Computed values

Task: estimate the r2SCAN+rVV10 result for a surface Ga atom (bonded to 4 O; 0.7 Å below the adsorbate-free surface's top heavy atom) beside reacted H2S (split into SH (on Ga) and H (on O)) on bare (010) face of beta-Ga2O3 (0.73 nm⁻² coverage) (remark: the surface is metastable, as it has a lower form; other products may be lower).
Answer: min. Ga-O bond distance 1.80 Å and max. Ga-O bond distance 2.12 Å